Simulation summary

Crystal, Symmetry, Method, Result
cubic Cl3CsSr, "Pm-3m, no. 221", r2SCAN+rVV10, ρ 3.05 g/cc; ΔE vs. competing phases 36 meV atom⁻¹; cohesive energy 4.01 eV per atom
Fe4Hf5Mn6, "I4_1/a, no. 88", r2SCAN, ρ 10.53 g/cc; ΔE vs. competing phases 54 meV atom⁻¹; cohesive energy 4.82 eV per atom; density of states at the Fermi level 0.70 per eV per atom